Computed values

With LAK on r2SCAN geometries, we obtain for an O atom (bonded to 3 In at 2.06 to 2.17 Å) in amorphous InGaZnO4 quenched at 270 K/ps (quenched sample no. 5, free of defects) (remark: such values missed their lab check; a learned potential made the glass) a NQCC C_Q for ¹⁷O of 5.71 MHz.